the reaction CCHO* + O* → CCO* + OH* on Ru(10-11)
functional: harmonic transition-state theory on RPBE//rev-vdW-DF2
200 °C forward rate constant per site at unit coverages, log10(k/s⁻¹): 1.0
300 °C forward rate constant per site at unit coverages, log10(k/s⁻¹): 3.4
400 °C forward rate constant per site at unit coverages, log10(k/s⁻¹): 5.0
log10 of the site-normalized backward rate constant in s⁻¹ at unit coverages, 300 °C: 1.9

In-Ga-Zn oxide (amorphous, 2:1:3 metal atomic ratio), H atom (neighbours Zn at 1.62 Å (which has 3 O), In at 2.05 Å (4 O); nearest O at 2.63 and 2.83 Å) at an O vacancy holding one H (charge -1; as H on metal; the missing O was bonded to 2 In, 1 Ga and 1 Zn; nearest metals In at 2.1 Å, Zn at 2.1 Å, Ga at 2.1 Å, In at 2.2 Å and Zn at 3.3 Å)
functional: HSE06 on r2SCAN geometries
remark: such values missed their lab check, which had only other elements; a learned potential made the glass; metals trap two of the electrons, and in HSE06 such forms are almost never as stable as charge +1; includes a lasting rearrangement of the glass
²H quadrupole coupling constant C_Q: 0.068 MHz
asymmetry parameter of the nuclear quadrupole interaction: 0.22